Si(110) covered with hydrogen except at the reacting site, band of the bend of SiH bonded to three Si (the lower in wavenumber of 2 such; one mode per cell) at the reacting site before the step SiH3CH3(g) → SiH2CH3* + H* (at two bonded surface atoms (bare Si and bare Si)), 1.3 nm² cell by PBEsol (remark: not checked against measurements) → infrared intensity (per cell, field normal to the surface) 0.3 km/mol